DFT results

| Crystal | Space group | System | Functional | Remark | Result |
|---|---|---|---|---|---|
| HfZrO4 | P21 | substitutional magnesium impurity at the zirconium site (MgZr), atomically ordered alloy | r2SCAN with HSE06 band edges | the host's gap may be too narrow; the carriers probably lie mostly on the host's atoms | transition level above valence band (0/-2) 1.25 eV; transition level below conduction band (0/-2) 4.46 eV |
| beta-Si3N4 | - | substitutional arsenic impurity at the nitrogen site (AsN), 3-coordinate N site, mean N–Si bond length 1.74 Å, spin-only moments 0 μB (charge 0) and 1 μB (charge -1) | HISS | one charge is never the lowest (negative U); this method missed its lab check | transition level above valence band (0/-1) 5.85 eV; transition level below conduction band (0/-1) 0.78 eV |